r2SCAN predicts that Hf6Co16Si7 in Fm-3m has a formation energy of -0.61 eV/atom.
r2SCAN gives Hf2VAl3 in R-3m a formation energy of -0.49 eV/atom.